[GGA-PBEsol] Cu₆SiO₈ (No. 225), under 6 GPa: volume = 11 Å³/atom
[r2SCAN0] Mg₃Zn₃S₄Se₂ (No. 156): calculated smallest direct gap = 4.200 eV